Measurements on CsBr (Pm-3m) find an ionisation energy of 7.29 eV (photoelectric threshold). r2SCAN meta-GGA predicts that a (10-10)-oriented surface of caesium bromide (CsBr) in P63/mmc (12.9 Å thick film) has an E_vac − E_VBM of 5.00 eV.
r2SCAN+D3(BJ)-ATM predicts that the (100) surface of CdHg2Se2Te in Cmc21 (19.8 Å film) has an E_vac − E_VBM of 5.45 eV.
DFT (PBEsol) predicts that the (111) surface of Cs2ThI6 in Fm-3m (13.7 Å film) has an E_vac − E_VBM of 5.86 eV.
HSE12s predicts that a (110)-oriented surface of PbCO2Cl in C2/m (16.6 Å thick film) has an E_vac − E_VBM of 7.62 eV.
HSE06 hybrid DFT predicts that a (010)-oriented surface of PbCdOCl2 in P21/c (12.0 Å thick film) has an E_vac − E_VBM of 7.84 eV.
HSE06 hybrid DFT gives a (010)-oriented surface of K2PbSSe in P21/m (8.6 Å thick film) an E_vac − E_VBM of 4.00 eV.
r2SCAN+D4 gives a (010)-oriented surface of ordered In0.2Ga0.6Al0.2P in Cm (3.9 Å thick film) an E_vac − E_VBM of 5.88 eV.
r2SCAN+rVV10 gives a (11-20)-oriented surface of Ga3BN3P in P3m1 (7.9 Å thick film) an E_vac − E_VBM of 5.25 eV.
r2SCAN meta-GGA predicts that a two-dimensional structure of ZrTeHI in R3m (2-layer slab) (remark: doubtful) has an E_vac − E_VBM of 3.44 eV.
HSE06 hybrid DFT predicts that a (100)-oriented surface of Ag2HgGeTe4 in I-42m (6.3 Å thick film) has an E_vac − E_VBM of 5.67 eV.
r2SCAN meta-GGA gives a (001)-oriented surface of LaSeO3F in P21/m (6.7 Å thick film) an E_vac − E_VBM of 6.09 eV.
DFT (PBEsol) predicts that a (110)-oriented surface of Sr2MgBi2 in Cmc21 (9.4 Å thick film) has an E_vac − E_VBM of 3.12 eV.